First-principles data

Compound  System  Theory  Shortest adsorbate-to-substrate C–Ir bond distance [angstrom]  Maximum C–C bond distance in the adsorbate [angstrom]
cyclo[CCH2CH2CHCHCH2CH2CH] adsorbed on Ir(111) precovered with 3.9 O per nm²  1.03 nm² of surface per periodic cell  rev-vdW-DF2  2.07  1.55